DFT results

We ran PBEsol on HSE06 geometries on hydrogen in an interstitial position paired with fluorine in an interstitial position in low quartz (silicon dioxide) (charge +1, spin 1/2, about C1 symmetry, nucleus: Si with 4 O at 1.60 to 1.81 Å and 1 F at 1.63 Å, 1.81 Å from the atom with the most spin) (remark: HSE06, which gave the structure, may spread the hole too far) and found that its local spin population from Voronoi analysis is -0.007 electrons.

We ran PBEsol on HSE06 geometries on cobalt in an interstitial position paired with substitutional aluminum in silicon-I (charge 0, spin 1, about C3v symmetry, nucleus: Si with 4 Si at 2.35 to 2.36 Å, 4.48 Å from the atom with the most spin, mean of 6 alike) and found that its local spin population from Voronoi analysis is 0.017 electrons.

We ran DFT-HSE06 on P on Si's site next to interstitial O in β-Si3N4 (P63/m) (charge 0, spin 1/2, about Cs symmetry, nucleus: P with 1 O at 1.49 Å and 3 N at 1.66 to 1.69 Å, part of the defect, 3.0 Å from the atom with the most spin) and found that its local spin population from Voronoi analysis is -0.001 electrons.

When an yttrium substitutional on silicon in 4H-silicon carbide (P6₃mc) (4H polytype, charge 0, spin 1/2, on the quasi-cubic site of Si, about Cs symmetry, nucleus: Y with 5 C at 2.20 to 2.91 Å, part of the defect, 2.23 Å from the atom with the most spin) is calculated with PBEsol on HSE06 geometries, the local spin population from Voronoi analysis is 0.087 electrons.

When a vacancy of Ge in diamond-cubic Ge (Fd-3m) (at the measured lattice, charge -2, spin 1, about C3v symmetry, nucleus: Ge with 4 Ge at 2.46 to 2.52 Å, 4.44 Å from the atom with the most spin, mean of 3 alike) is calculated with DFT-HSE06 (remark: the ground state is unsure; probably depends on the cell's size; sensitive to the k-mesh), the local spin population from Voronoi analysis is 0.018 electrons, the atomic s spin population ρs (PAW sphere) is 0.002 electrons and the PAW-sphere p spin population of the atom is 0.010 electrons.

We ran DFT-HSE06 on a phosphorus substitutional on oxygen in m-hafnium dioxide (charge +2, spin 1/2, on the O site with 3 Hf at a mean 2.08 Å, about C1 symmetry, nucleus: Hf with 6 O at 2.04 to 2.20 Å and 1 P at 2.50 Å, 2.5 Å from the atom with the most spin) (remark: this charge is never the stable one) and found that its local spin population from Voronoi analysis is 0.047 electrons, its PAW-sphere p spin population of the atom is 0.002 electrons and its Nd↑ − Nd↓ in the atom's PAW sphere is 0.034 electrons.

We ran r2SCAN on HSE06 geometries on substitutional magnesium in cubic diamond (carbon) (charge 0, spin 1, about C3v symmetry, nucleus: C with 4 C at 1.48 to 1.56 Å, 1.48 Å from the atom with the most spin, mean of 3 alike) and found that its local spin population from Voronoi analysis is 0.000 electrons.

When a vacancy of As next to a vacancy of Ga in zinc-blende GaAs (F-43m) (charge +1, spin 1/2, about Cs symmetry, nucleus: Ga with 4 As at 2.45 to 2.47 Å, 2.45 Å from the atom with the most spin) is calculated with r2SCAN on HSE06 geometries (remark: sensitive to the k-mesh), the local spin population from Voronoi analysis is 0.007 electrons.

When C on Si's site next to a vacancy of Si in zinc-blende SiGe (F-43m) (an ordered alloy, charge -1, spin 1/2, about Cs symmetry, nucleus: Ge with 3 Si at 2.41 to 2.44 Å, with the most spin, mean of 2 alike) is calculated with r2SCAN on HSE06 geometries (remark: the ground state is unsure; may be spin-contaminated), the local spin population from Voronoi analysis is 0.256 electrons.

We ran PBEsol on HSE06 geometries on fluorine in an interstitial position in hexagonal gallium(III) nitride (charge 0, spin 1/2, about Cs symmetry, nucleus: F with 1 Ga at 1.87 Å and 1 N at 2.14 Å, part of the defect, 2.14 Å from the atom with the most spin) (remark: this charge is never the stable one) and found that its local spin population from Voronoi analysis is 0.090 electrons.

When a vacancy of Si in HfSiO4 (I41/amd) (charge -2, spin 1, about C2 symmetry, nucleus: Hf with 8 O at 2.05 to 2.27 Å, 2.05 Å from the atom with the most spin, mean of 2 alike) is calculated with DFT-HSE06 (remark: this charge is never the stable one), the local spin population from Voronoi analysis is -0.004 electrons, the PAW-sphere p spin population of the atom is 0.001 electrons and the Nd↑ − Nd↓ in the atom's PAW sphere is -0.004 electrons.

We ran r2SCAN on HSE06 geometries on a vacancy on the oxygen sublattice paired with a nitrogen substitutional on oxygen in monoclinic zirconium oxide (charge 0, spin 1/2, on the O site with 4 Zr at a mean 2.21 Å and the O site with 3 Zr at a mean 2.09 Å, about C1 symmetry, nucleus: Zr with 6 O at 2.04 to 2.27 Å, with the most spin) and found that its local spin population from Voronoi analysis is 0.295 electrons.

When Hf on Al's site in α-Al2O3 (R-3c) (charge 0, spin 1/2, about C3 symmetry, nucleus: Hf with 6 O at 2.02 to 2.17 Å, part of the defect and with the most spin) is calculated with PBEsol on HSE06 geometries, the local spin population from Voronoi analysis is 0.511 electrons.

We ran DFT-HSE06 on a cobalt substitutional on gallium in beta-gallia (charge +1, spin 1/2, on the Ga site with 6 O at a mean 2.00 Å, about Cs symmetry, nucleus: Co with 6 O at 1.84 to 1.95 Å, part of the defect and with the most spin) and found that its local spin population from Voronoi analysis is 1.072 electrons, its atomic s spin population ρs (PAW sphere) is 0.007 electrons, its PAW-sphere p spin population of the atom is 0.015 electrons and its Nd↑ − Nd↓ in the atom's PAW sphere is 1.045 electrons.